crystal	symmetry	system	functional	remark	result
wurtzite GaN	P63mc	H on N's site	r2SCAN with HSE06 band edges	such peaks were too low in GaN	luminescence band maximum for radiative capture of a hole by the defect with charge 0 1.08 eV
2H-MoS₂	No. 194	substitutional Au on the Mo site (Au_{Mo})	r2SCAN+rVV10 with HSE06 band edges	such peaks were too low in GaN	luminescence band maximum for radiative capture of a hole by the defect with charge -1 0.71 eV
B-Nb₂O₅	No. 15	substitutional Ga on the Nb site (Ga_{Nb})	r2SCAN with HSE06 band edges + a polaron self-interaction correction	a charge may not be stable; such peaks were too low in GaN	luminescence band maximum for radiative capture of an electron by the defect with charge -1 1.50 eV
InAl₇N₈	No. 8	substitutional As on the N site (As_{N}), an ordered alloy, on the 2a site with 4 Al neighbours at a mean 1.94 Å	r2SCAN with HSE06 band edges	such peaks were too low in GaN	luminescence band maximum for radiative capture of an electron by the defect with charge +1 2.54 eV
monoclinic ZrO₂	No. 14	substitutional Co on the Zr site (Co_{Zr})	r2SCAN with HSE06 band edges	such peaks were too low in GaN; this method missed its lab check on levels	luminescence band maximum for radiative capture of an electron by the defect with charge -1 1.84 eV
α-Al₂O₃	No. 167	interstitial Ni atom (Niᵢ)	r2SCAN with HSE06 band edges	a lower state may be missing; such peaks were too low in GaN	luminescence band maximum for radiative capture of a hole by the defect with charge +1 3.20 eV
c-BP	-	interstitial Co atom (Coᵢ)	r2SCAN with HSE06 band edges	a lower state may be missing; such peaks were too low in GaN	luminescence band maximum for radiative capture of an electron by the defect with charge +1 0.91 eV
monoclinic As2Se3	P21/c	H on Se's site, on the 4e site with 2 As neighbours at a mean 2.41 Å	r2SCAN+rVV10 with HSE06 band edges	a charge may not be stable; such peaks were too low in GaN; this method missed its lab check on levels	luminescence band maximum for radiative capture of a hole by the defect with charge -1 0.57 eV
ZrSiO₄	No. 141	interstitial Cu atom (Cuᵢ)	r2SCAN with HSE06 band edges	a lower state may be missing; the carriers may be the host's own; such peaks were too low in GaN	luminescence band maximum for radiative capture of an electron by the defect with charge +2 3.08 eV
HfZrO₄	No. 4	substitutional Cu on the Hf site (Cu_{Hf}), an ordered alloy	r2SCAN with HSE06 band edges	such peaks were too low in GaN; this method missed its lab check on levels	luminescence band maximum for radiative capture of an electron by the defect with charge -1 3.04 eV
trigonal Te	-	interstitial Ta atom (Taᵢ)	r2SCAN+rVV10 with HSE06 band edges	an unsure finite-size correction; a lower state may be missing; a charge may not be stable; such peaks were too low in GaN; this method missed its lab check on levels	luminescence band maximum for radiative capture of a hole by the defect with charge +1 0.29 eV
BN	No. 216	substitutional W on the B site (W_{B})	r2SCAN with HSE06 band edges	an unsure finite-size correction; such peaks were too low in GaN	luminescence band maximum for radiative capture of an electron by the defect with charge +2 3.87 eV